Ta5CrFe4 [P4/mmm, tetragonal] by r²SCAN -> color coordinate L* 80, CIELAB a* 0.00, color parameter b* 0.00, C* value in CIELAB color space 0.00
Ta3Nb3Rh2 [R32, rhombohedral] by r²SCAN -> color coordinate L* 85, CIELAB a* -2, color parameter b* -1, C* value in CIELAB color space 2
CuPdOSe [P4/nmm, tetragonal] by r²SCAN -> color coordinate L* 73, CIELAB a* 6, color parameter b* -6, C* value in CIELAB color space 9
Nb2V3Ga [P63/mmc, hexagonal] by r²SCAN -> color coordinate L* 80, CIELAB a* 1, color parameter b* 1, C* value in CIELAB color space 1
Mg6Rh2Pt [P42/mnm, tetragonal] by r²SCAN -> color coordinate L* 78, CIELAB a* 2, color parameter b* 3, C* value in CIELAB color space 3
Ti2Sn3 [Cmce] by r²SCAN -> color coordinate L* 78, CIELAB a* 0.00, color parameter b* 3, C* value in CIELAB color space 3
Y4Ru3Au [P4/mmm] by r²SCAN -> color coordinate L* 74, CIELAB a* -3, color parameter b* 5, C* value in CIELAB color space 6
V5Mn4Pd [P4/mmm, tetragonal] by r²SCAN -> color coordinate L* 76, CIELAB a* 3, color parameter b* 0.00, C* value in CIELAB color space 3
Fe2CuAl2 [R-3m] by r²SCAN -> color coordinate L* 79, CIELAB a* -4, color parameter b* 6, C* value in CIELAB color space 7
WPd3 [Pmmn, orthorhombic] by r²SCAN -> color coordinate L* 82, CIELAB a* 0.00, color parameter b* -2, C* value in CIELAB color space 2
Sc6NiPt5 [Cmmm, orthorhombic] by r²SCAN -> color coordinate L* 75, CIELAB a* 0.00, color parameter b* 32, C* value in CIELAB color space 32
Ca2Ir5Ga4 [Fmmm] by r²SCAN -> color coordinate L* 78, CIELAB a* 3, color parameter b* 5, C* value in CIELAB color space 6
InGa2Sn [P4/mmm] by r²SCAN -> color coordinate L* 95, CIELAB a* 0.00, color parameter b* -1, C* value in CIELAB color space 1
CaMg5In6 [Immm, orthorhombic] by r²SCAN -> color coordinate L* 90, CIELAB a* 1, color parameter b* 0.00, C* value in CIELAB color space 1
Y2Ru2B2C [C2/m] by r²SCAN -> color coordinate L* 73, CIELAB a* 0.00, color parameter b* 3, C* value in CIELAB color space 3
Y2Pt9Sn [P4/mmm, tetragonal] by r²SCAN -> color coordinate L* 80, CIELAB a* 1, color parameter b* -4, C* value in CIELAB color space 5
La2MgAg3Ga4 [P-4m2, tetragonal] by r²SCAN -> color coordinate L* 78, CIELAB a* 2, color parameter b* 5, C* value in CIELAB color space 5
MgHf2In5 [Pbam] by r²SCAN -> color coordinate L* 81, CIELAB a* -3, color parameter b* 1, C* value in CIELAB color space 3
In3SeS3 [I-43m] by r²SCAN -> color coordinate L* 56, CIELAB a* -3, color parameter b* -10, C* value in CIELAB color space 11
Ti5WRh4 [P4/mmm, tetragonal] by r²SCAN -> color coordinate L* 76, CIELAB a* 0.00, color parameter b* 4, C* value in CIELAB color space 4
NiIr2InB [P4/mmm, tetragonal] by r²SCAN -> color coordinate L* 76, CIELAB a* -3, color parameter b* 5, C* value in CIELAB color space 6
RuRhPt2 [P4mm] by r²SCAN -> color coordinate L* 91, CIELAB a* 0.00, color parameter b* 2, C* value in CIELAB color space 2
Y5Ru4Ga [P4/mmm, tetragonal] by r²SCAN -> color coordinate L* 72, CIELAB a* 3, color parameter b* 3, C* value in CIELAB color space 5
La2IrPd [Amm2, orthorhombic] by r²SCAN -> color coordinate L* 79, CIELAB a* 0.00, color parameter b* 2, C* value in CIELAB color space 2